β-dichromium nitride (P-31m), ε_[0001] = -0.8%, uniaxial / DFT-LDA / density of states within about 0.2 eV of the Fermi level: 1.022 states/eV per atom
Y2CN2O2 (P63/mmc) / evGW@r²SCAN / calculated band gap: 5.8 eV